{"formula": "Hf6RuGa2", "sg": "P-62m", "case": "neutral Hf vacancy (14-fold site), 27-atom cell", "xc": "mBEEF", "D(E) averaged from about 0.4 eV below to about 0.4 eV above EF [states/eV per atom]": 0.921}
{"formula": "Na2Cu2ZrS4(010) surface", "sg": "C2/m", "case": "3.7 Å slab", "xc": "AM05", "electron affinity [eV]": 2.8}